Simulation summary

Cr1 O8 P2 Th1 [P-1], temperature: 300; PET-OMat, anharmonic (SCPH), on a structure that the potential relaxed and DFT didn't; lowest static phonon frequency in the supercell at 300 K (SCPH, machine-learned potential) 48 cm⁻¹; static frequency of the softest cell-doubling mode at 300 K (SCPH, machine-learned potential) 48 cm⁻¹; degree of anharmonicity at 300 K with zero-point vibrations included (SCPH, ML potential) 0.20; vibrational contribution to the free energy at 300 K by SCPH with a machine-learned force field (MLFF) 58.6 meV atom⁻¹; onset temperature of phonon stability (SCPH, ML potential) 0.0 K; anharmonicity measure σ^A at 300 K without zero-point motion (SCPH, machine-learned potential) 0.19
Mn1 O2 [Pbcn]; r²SCAN+U; maximal altermagnetic spin-splitting energy 0.28 eV; mean altermagnetic band splitting 0.053 eV; energy gain of the most stable altermagnetic configuration over the lowest non-altermagnetic one 0.0 meV per magnetic atom
K6 Mn7 O18 Sb3 [P1]; r²SCAN+U; atomic volume 14.0 Å^3/atom
In2 Mg1 S4 [I-4]; DFT-PBE; ΔHf -0.81 eV/atom